Calculated properties

Compound; Case; Method; Remark; Hole effective mass mh* harmonically averaged over directions [m0]
NiAs-type BaO; under biaxial strain of -3% in the (10-10) plane, other dimensions fixed; DFT-PBEsol; doubtful: two programs disagree under PBEsol; 0.851